Q: What does ωB97M-V//ωB97X-D3(BJ) give for gaseous MoCp(CO)2(NO)⁺ (cation of: dicarbonyl(cyclopentadienyl)(nitrosyl)molybdenum)?
A: The ground-state 2S + 1 value is 2.

Task: estimate the ωB97M-V//ωB97X-D3(BJ) result for gaseous W(CO)4(NH3)⁻ (anion of: amminetetracarbonyltungsten).
Answer: ground-state 2S + 1 value 2

Task: estimate the ωB97M-V//PBE0-D3(BJ) result for gaseous SnI (remark: spin-orbit coupling is treated only roughly).
Answer: spin multiplicity of the lowest-energy spin state 2

Q: What does ωB97M-V//ωB97X-D3(BJ) give for gaseous Ti(NEt2)⁺ (rearranged, cation of: (diethylamido)titanium)?
A: The ground-state 2S + 1 value is 3.

Q: What does ωB97M-V//ωB97X-D3(BJ) give for gaseous Au(CNMe)⁺ (cation of: (methyl isocyanide)gold)?
A: The ground-state 2S + 1 value is 1.

Q: What does ωB97M-V//ωB97X-D3(BJ) give for gaseous HfO(OH)⁻ (anion of: hydroxooxohafnium)?
A: The ground-state 2S + 1 value is 1.

Q: What does ωB97M-V//ωB97X-D3(BJ) give for gaseous As(CF3)⁻ (anion of: (trifluoromethyl)arsenic)?
A: The ground-state 2S + 1 value is 2.

Q: What does ωB97M-V//PBE0-D3(BJ) give for gaseous WBr5 (remark: spin-orbit coupling is treated only roughly)?
A: The spin multiplicity of the lowest-energy spin state is 2.

Q: What does ωB97M-V//ωB97X-D3(BJ) give for gaseous MnS2⁺ (rearranged, cation of: manganese disulfide) (remark: spin-contaminated)?
A: The ground-state 2S + 1 value is 3.

Q: What does ωB97M-V//ωB97X-D3(BJ) give for gaseous Nb(NMe2)2⁻ (anion of: bis(dimethylamido)niobium)?
A: The ground-state 2S + 1 value is 3.

Q: What does ωB97M-V//ωB97X-D3(BJ) give for gaseous Mo(PF3)⁺ (cation of: (trifluorophosphine)molybdenum)?
A: The ground-state 2S + 1 value is 6.

Task: estimate the ωB97M-V//ωB97X-D3(BJ) result for gaseous Ga(tBu)2⁺ (cation of: bis(tert-butyl)gallium).
Answer: ground-state 2S + 1 value 1

Task: estimate the ωB97M-V//ωB97X-D3(BJ) result for gaseous Ru(cyclo[C(CH(CH2)(CH3))CHCHC(CH3)CHCH])(tmm) (tmm: trimethylenemethane).
Answer: 2S + 1 of the lowest-energy spin state 2

Task: estimate the ωB97M-V//ωB97X-D3(BJ) result for gaseous WF5.
Answer: 2S + 1 of the lowest-energy spin state 2

Q: What does ωB97M-V//ωB97X-D3(BJ) give for gaseous CClBrI⁻ (anion of: bromochloroiodomethyl radical)?
A: The ground-state 2S + 1 value is 1.

Q: What does ωB97M-V//ωB97X-D3(BJ) give for gaseous Cu(NH3)⁻ (anion of: amminecopper) (remark: the ion is at best metastable)?
A: The ground-state 2S + 1 value is 1.

Task: estimate the ωB97M-V//ωB97X-D3(BJ) result for gaseous SiMe2I⁺ (cation of: iododimethylsilicon).
Answer: ground-state 2S + 1 value 1

Task: estimate the ωB97M-V//ωB97X-D3(BJ) result for gaseous IrCl2(OH)⁻ (anion of: dichloro(hydroxo)iridium).
Answer: ground-state 2S + 1 value 2

Q: What does ωB97M-V//ωB97X-D3(BJ) give for gaseous GaEt2⁻ (anion of: diethylgallium)?
A: The ground-state 2S + 1 value is 1.

Task: estimate the ωB97M-V//ωB97X-D3(BJ) result for gaseous Fe(PF3)3⁻ (anion of: tris(trifluorophosphine)iron) (remark: a ground state's spin is unsure).
Answer: ground-state 2S + 1 value 4

Task: estimate the ωB97M-V//ωB97X-D3(BJ) result for gaseous TiCpF2⁺ (cation of: (cyclopentadienyl)difluorotitanium).
Answer: ground-state 2S + 1 value 1

Task: estimate the ωB97M-V//ωB97X-D3(BJ) result for gaseous Te(SiH3)⁻ (anion of: (silyl)tellurium).
Answer: ground-state 2S + 1 value 1

Task: estimate the ωB97M-V//ωB97X-D3(BJ) result for gaseous Rh(hfac)(CO)2⁺ (cation of: dicarbonyl(hexafluoroacetylacetonato)rhodium).
Answer: ground-state 2S + 1 value 2

Task: estimate the ωB97M-V//ωB97X-D3(BJ) result for gaseous Ru(CO)(N2)⁻ (anion of: carbonyl(dinitrogen)ruthenium).
Answer: ground-state 2S + 1 value 2

Q: What does ωB97M-V//ωB97X-D3(BJ) give for gaseous Zn(SH)⁺ (cation of: (sulfanyl)zinc)?
A: The ground-state 2S + 1 value is 1.

Q: What does ωB97M-V//ωB97X-V give for gaseous MoH(BH2O)Cl3?
A: The 2S + 1 of the lowest-energy spin state is 2.

Q: What does ωB97M-V//ωB97X-D3(BJ) give for gaseous RuS2⁺ (rearranged, cation of: ruthenium disulfide) (remark: spin-contaminated)?
A: The ground-state 2S + 1 value is 2.

Task: estimate the ωB97M-V//ωB97X-D3(BJ) result for gaseous Pd(hfac)2⁺ (cation of: bis(hexafluoroacetylacetonato)palladium).
Answer: ground-state 2S + 1 value 2

Q: What does ωB97M-V//ωB97X-D3(BJ) give for gaseous MnMe(CO)⁻ (anion of: carbonyl(methyl)manganese) (remark: spin-contaminated)?
A: The ground-state 2S + 1 value is 4.

Task: estimate the ωB97M-V//ωB97X-D3(BJ) result for gaseous RuF(OH) (name: fluoro(hydroxo)ruthenium).
Answer: ground-state 2S + 1 value 5

Task: estimate the ωB97M-V//ωB97X-D3(BJ) result for gaseous RuMeCl (name: chloro(methyl)ruthenium) (remark: a ground state's spin is unsure).
Answer: ground-state 2S + 1 value 5

Q: What does ωB97M-V//ωB97X-D3(BJ) give for gaseous Co(MeCp)2⁻ (anion of: bis(methylcyclopentadienyl)cobalt)?
A: The ground-state 2S + 1 value is 3.